First-principles data

* Cu2ScGaO4 [P-3m1]: r2SCAN Hill shear modulus 53.56 GPa, isotropic Young's modulus in the Voigt–Reuss–Hill (VRH) scheme 144.5 GPa, c$_{11}$ 229.3 GPa, c$_{12}$ 85.83 GPa, c$_{13}$ 107.9 GPa
* WTa$_3$S$_7$Se [P3m1]: PBE+D3(BJ) mean atomic volume 18.8 Å³/atom
* TaNb$_2$C$_3$ [Immm], (001) biaxial strain, ε = +1%: PW91 density of states within about 0.2 eV of the Fermi energy 0.348 states/eV per atom, elastic strain energy 4.415 meV atom⁻¹, avg. in-plane stress (+ = tension) 6.123 GPa
* hexagonal WC [P-6m2], +1.2% shear strain between [1-100] and [11-20]: r2SCAN wavenumber of the lowest-lying optical phonon at the Brillouin zone centre (negative if imaginary) 568.6 cm⁻¹
* Li$_2$TaSbO$_6$ [R3], under 9 GPa pressure: HSE06@PBE computed lowest direct bandgap 5.398 eV
* 2H-gallium antimonide, -1.5% uniaxial deformation along [0001]: PBE lattice constant a 4.394 angstrom, c 7.111 angstrom, density 5.347 g/cm3, average nearest-neighbor distance ⟨d$_{NN}$⟩ 2.677 angstrom, minimum distance from Ga to its nearest neighbors 2.677 angstrom, first-shell Ga bond distance (max.) 2.685 angstrom; vs expt.: unstrained GaSb (zincblende, F-43m): density 5.6 g/cm³ (300 K)
* tetragonal yttrium oxychloride [P4/nmm], (001) biaxial strain, ε = +3%: PBEsol (remark: without LO-TO splitting) highest-frequency Γ mode without LO–TO splitting 484 cm⁻¹
* Li$_2$BiNbO$_6$ [R3]: PBEsol m$_h$* (harmonic average over directions) 2.066 m₀
* In$_2$GaAlO$_6$ [Cm], (001) biaxial strain, ε = +3%: HSE06 computed VBM–CBM gap 2.88 eV
* fcc gold: PBE density of states within about 0.2 eV of the Fermi energy 0.290 states/eV per atom, mean Fermi velocity ⟨v$_F$⟩ 13.31 10⁵ m/s, Hill shear modulus 18.84 GPa, isotropic Young's modulus in the Voigt–Reuss–Hill (VRH) scheme 54.11 GPa, c$_{11}$ 155.1 GPa, c$_{12}$ 132.9 GPa; vs expt.: shear modulus 28.5 GPa (polycrystal, hard drawn), Young's modulus 78 GPa (fcc), C11 186 GPa (fcc), C12 157 GPa (fcc)
* Co$_2$PdSi$_6$ [P$\bar{3}$m1]: PBE formation energy from the elements -0.39 eV per atom
* WZrRuN$_3$ [P$\bar{6}$], keeping the TaZrRuN$_3$ lattice: PBE density of states within about 0.2 eV of the Fermi energy 0.734 states/eV per atom
* thortveitite-type Ca2As2O7 [C2/m]: PBEsol computed VBM–CBM gap 3.64 eV
* Ti3Mo [Fm-3m]: r2SCAN (remark: doubtful) wavenumber of the lowest-lying optical phonon at the Brillouin zone centre (negative if imaginary) 140.8 cm⁻¹
* LiBiV2O7 [C2]: MACE-MPA-0 (machine-learned potential) mean atomic volume 14.8 Å³/atom
* RuCoNi$_2$ [Cc], +2.4% uniaxial deformation along [100]: r2SCAN density of states within about 0.2 eV of the Fermi energy 1.063 states/eV per atom, spin polarisation of the electronic states near the Fermi level -41.32 %, largest single-site spin moment (m$_{max}$) 1.989 Bohr magnetons